When O interstitial close to the Si(111)/SiO₂ interface (0.4 Å into the Si from interface 2, bonded to 2 Si at charge 0, Fermi level at the VBM of Si, against O2 molecules) is calculated with HSE06 hybrid DFT (remark: one site in one model; not checked against measurements), the E^f (q = 0) is -3.55 eV.

We ran r2SCAN+rVV10 on H_i defect near the interface of the h-BN/monolayer WSe₂ heterostack (0.5 Å into the monolayer WSe2 from interface 2, bonded to 1 N at charge +1, bonded to 1 B at charge -1, Fermi level at the VBM of monolayer WSe2, against H2 molecules) (remark: one site in one model; includes a wider rearrangement of the stack; not converged with the cell's size; not checked against measurements) and found that its E^f (q = +1) is 0.63 eV.